Calculated properties

N on O's site next to interstitial H in alpha-quartz SiO2 (space group P3221) (charge +1, spin 1/2, about C1 symmetry, nucleus: O with 2 Si at 1.58 to 1.63 Å, 2.7 Å from the atom with the most spin) was studied in HSE06, where its ¹⁷O hyperfine coupling (Axx + Ayy + Azz)/3 equals -1.72 MHz, its anisotropic ¹⁷O hyperfine coupling constant b (A∥ = a + 2b) equals -6.27 MHz, its ¹⁷O quadrupolar coupling constant CQ equals -5.32 MHz, its EFG asymmetry (Vxx − Vyy)/Vzz equals 0.25, its local spin population from Voronoi analysis equals 0.032 electrons and its site-projected net spin of p character (PAW sphere) equals 0.030 electrons.
The initial uptake of SiH4 with no inhibitor on bare Si(100), with buckled dimers (p(2×2)) versus dried amorphous SiO2, with strained, exposed Si and 1.4 free OH per nm² (precursor at 10 Pa) was studied in transition-state theory on optB88-vdW//r²SCAN+rVV10 (no better than guessing on published processes) (remark: r2SCAN+rVV10 missed its lab check on sticking probabilities; first steps on ideal surfaces, not a film's selectivity; one patch of a glass that a learned potential made; the limits are for a further step that takes 1 s or no time; the slab has a lower form; this approach missed its lab check on selectivity), where its lower bound on log10 S at 400 °C (S being the uptake rate on bare Si divided by that on dried SiO2) equals 1.3, its lower bound on log10 S at 500 °C (S being the uptake rate on bare Si divided by that on dried SiO2) equals 1.1, its lower bound on log10 S at 600 °C (S being the uptake rate on bare Si divided by that on dried SiO2) equals 0.0, its upper bound on the difference in log10 uptake rate at 400 °C (bare Si minus dried SiO2) equals 2.9, its upper bound on the difference in log10 uptake rate at 500 °C (bare Si minus dried SiO2) equals 4.1 and its upper bound on the difference in log10 uptake rate at 600 °C (bare Si minus dried SiO2) equals 5.3.
Within DD-r²SCAN, the (Ga_Si–V_C) defect complex in 4H-silicon carbide (on the hexagonal site of Si and the quasi-cubic site of C, net spin 1 μB at charge 0 and 0 μB at charge -1, in a metastable form at charge 0) (remark: a lower electronic state was found; such values missed their lab check) is found to have a vertical emission energy for radiative electron capture at charge state 0 of 0.22 eV, a vertical electron photoionization energy of the defect in charge state -1 of 1.50 eV, a photon energy of vertical emission on hole capture at charge -1, if radiative of 2.00 eV and a vertical excitation energy from the VBM to the defect level, initial charge state 0 of 3.28 eV.
Within HSE06, the point defect Ag_Si in beta-silicon nitride (net spin 2 μB at charge -1 and 1 μB at charge -2) (remark: such energies were too low in their lab check) is found to have a vertical emission energy for radiative electron capture at charge state -1 of 3.28 eV, a vertical electron photoionization energy of the defect in charge state -2 of 4.44 eV, a photon energy of vertical emission on hole capture at charge -2, if radiative of 1.32 eV and a vertical excitation energy from the VBM to the defect level, initial charge state -1 of 2.49 eV.
Within rev-vdW-DF2, OH* → H* + O* on Ru(0001) (remark: this method missed its lab check) is found to have a reaction barrier measured from the adsorbed reactant of 0.91 eV.
Within rev-vdW-DF2, Si2Cl6 adsorbed at the bare TiN(111) surface terminated by Ti atoms (coverage 1.08 per nm², reacted: split into Si2 (on Ti) and 6 × Cl (on Ti), 6 Si-Cl bonds opened) (remark: the same calculation in r2SCAN+rVV10 missed its lab check; other products may be lower) is found to have a reactive adsorption energy E_ads vs. gas-phase adsorbate (more negative = stronger binding) of -13.27 eV.
Within PBE0-D3(BJ)//ωB97X-D3(BJ), the gas-phase dissociative ionization e⁻ + TeH(NHMe) → Te(NHMe) + H⁺ + 2 e⁻ (remark: not checked against measurements) is found to have a thermochemical threshold at 0 K of 16.10 eV.
Within HSE06 ΔSCF, an O atom (bonded to 1 H at 0.98 Å and 2 Si at 1.77 to 1.78 Å; bonded to the added H; 5.8 Å into the amorphous SiO2 from the interface) at interstitial H (charge +1; 5.7 Å into the amorphous SiO2 from the interface) in a stack of a-HfO2-coated a-SiO2 (remark: atoms' shifts narrowly missed their lab check; one small model of the interface) is found to have an O 1s binding energy shift with respect to the same atom without the defect of 3.72 eV.
Within PBEsol on HSE06 geometries, the point defect Y_i in diamond cubic silicon (charge +2, spin 1/2, about C3v symmetry, nucleus: Si with 4 Si at 2.35 to 2.36 Å, 4.55 Å from the atom with the most spin, mean of 3 alike) is found to have a local spin population from Voronoi analysis of 0.005 electrons.
missing O atom near the interface of amorphous Al2O3 with amorphous In3GaZn2O8 (0.6 Å into the amorphous In3GaZn2O8 from interface 2) was studied in HISS (remark: one site in one model; one charge is only metastable; the glass itself may hold the carrier; a lower structure may be missing; the same calculation in HSE06 missed its lab check), where its (+2/+1) charge transition level above the VBM of amorphous In3GaZn2O8 equals 3.55 eV and its (+2/0) charge transition level above the VBM of amorphous In3GaZn2O8 equals 3.26 eV.
An ordered monolayer of the thiol C10H5F17S (R-SH → RS* + H*, R = 1H,1H,2H,2H-perfluorodecyl, H* on a surface anion) on bare α-Al2O3(0001) was studied in r²SCAN+rVV10 on rev-vdW-DF2 geometries (remark: not checked against measurements; a small difference, which magnifies errors), where its ΔE_rxn per additional molecule for a coverage change from 2.56 to 3.41 nm⁻² (exothermic if negative) equals -1.7 eV.
Within CCSD(T)//ωB97X-D3(BJ), the dissociative attachment process e + SiH2I2 → I⁻ + SiH2I in the gas phase (remark: not checked against measurements) is found to have a thermochemical threshold at 0 K of 0.07 eV.
AlHBr adsorbed on the Al-terminated Al3Ta(110) surface was studied in r²SCAN+rVV10//rev-vdW-DF2 (remark: the same calculation in rev-vdW-DF2 missed its lab check), where its ΔEf vs. Al(s) and HBr(g) equals -1.82 eV.
Al_Rh at the (111) CTB in rhodium (Rh) (space group Fm-3m, cubic) was studied in RPBE on r²SCAN geometries (remark: not checked against measurements), where its segregation energy at the site closest to the fault plane (negative = bound) equals -0.064 eV and its E_seg at the most stable site near the fault, negative for binding equals -0.067 eV.
the reaction Zr(N(CH3)2)4* + H* → Zr(N(CH3)2)3* + HN(CH3)2* on Si-terminated ZrSi2(021) (axes c < a < b) was studied in RPBE//rev-vdW-DF2 (remark: the saddle is only one stage's, and another may be higher; a much lower path may exist; DFT didn't follow the whole path), where its energy barrier measured from the isolated adsorbed reactants equals 1.03 eV.
Within RPBE//rev-vdW-DF2, CH2CCCHCHC* + O* → CHCCCHCHC* + OH* on Ir(211) is found to have an energy barrier measured from the isolated adsorbed reactants of 1.74 eV.
The point defect Y_Zr in zirconium silicate (ZrSiO4) (space group I41/amd, tetragonal) (in its lowest form at each charge) was studied in HSEsol (remark: not checked against measurements), where its defect relaxation volume in charge state -1 at EF = E_VBM equals 8.2 Å³, its charge-state -1 relaxation volume, Fermi level pinned to the conduction band edge equals 4.2 Å³, its formation energy shift per percent of tensile biaxial (001) strain, q = -1, at EF = EV equals -159 meV/% and its ∂E_form/∂ε for [100] uniaxial loading with free lateral relaxation, tensile strain positive, charge -1, Fermi energy at the VBM equals -75 meV/%.
a free-standing (210) film of 12 cation layers cut from antipolar orthorhombic (Pbca) HfO2 (indexed on a 10.0 × 5.2 × 5.0 Å cell, bare) was studied in PBEsol on r²SCAN+rVV10 geometries (remark: not checked against measurements), where its surface formation energy (mean of both faces) equals 1.66 J/m2, its excess energy over the monoclinic bulk crystal (space group P21/c) equals 357.2 meV per cation, its energy of the parent bulk crystal relative to the bulk monoclinic (P21/c) phase equals 42.3 meV per cation and its absolute difference in E_vac between the top and bottom surfaces equals 0.00 eV.
Within PBE0-D3(BJ)//ωB97X-D3(BJ), the unimolecular gas-phase decomposition of Mo(CO)6 to Mo(CO)5 + CO (remark: not checked against measurements) is found to have a bond strength (BDE, 0 K) of 1.74 eV.
Within ωB97X-D3(BJ), gaseous ZrCl2(NMe2) (name: dichloro(dimethylamido)zirconium) is found to have a zero point energy (ZPE) of 2.296 eV.
Within PBEsol, B replacing Si at the coincidence-lattice interface between Si-terminated CoSi2(111) and N-terminated TaN(0001) in the WC structure (one solute atom per 0.86 nm², matched at 7:12 surface cells, rotated by 10.9°, TaN strained by -2.2% and -2.2%) (remark: the same calculation in r2SCAN missed its lab check; an idealized interface, with no sites tried inside the TaN; a lower structure may exist; the clean interface may be only metastable; the conductor would break within itself first; the fracture surfaces are metastable) is found to have a Δ(2γ_int) per solute atom in the Rice-Wang model, solute on the CoSi2 fracture surface (negative = embrittling) of 0.44 eV.
the Fe–As pair (neutral atoms, isolated) (lowest electronic state found) was studied in scalar-relativistic r²SCAN, where its energy of the highest occupied orbital at an internuclear distance of 0.6 Å equals -3.00 eV, its energy of the highest occupied orbital at an internuclear distance of 0.7 Å equals -5.36 eV, its energy of the highest occupied orbital at an internuclear distance of 0.8 Å equals -5.17 eV, its energy of the highest occupied orbital at an internuclear distance of 0.9 Å equals -5.28 eV, its energy of the highest occupied orbital at an internuclear distance of 1 Å equals -4.55 eV and its energy of the highest occupied orbital at an internuclear distance of 1.1 Å equals -3.82 eV.
w-AlN with 8.33% As on the anion sublattice (stress-free, Al48N44As4 cell) was studied in LDA (remark: not checked against measurements), where its lattice parameter a equals 3.158 Å and its unit-cell parameter c equals 5.054 Å.
an isolated pair of neutral O and Kr atoms (lowest electronic state found, classical scattering by the repulsive part of the potential, by centre-of-mass energy) was studied in scalar-relativistic LDA (remark: not checked against measurements), where its diffusion cross-section Q⁽¹⁾ at E = 100 eV equals 2.57 Å², its diffusion cross-section Q⁽¹⁾ at E = 300 eV equals 1.56 Å², its diffusion cross-section Q⁽¹⁾ at E = 1000 eV equals 0.738 Å² and its diffusion cross-section Q⁽¹⁾ at E = 3000 eV equals 0.328 Å².